crystal; system; functional; remark; formation energy relative to monoclinic P21/c bulk and gas-phase H2O at 0 K [meV per cation]
a free-standing (001) film of 2 cation layers cut from monoclinic (P21/c) Hf0.5Zr0.5O2; Hf and Zr in alternate planes, with 2 H2O taken up on each face per 27 Å² cell; r2SCAN+rVV10; not checked against measurements; -46.5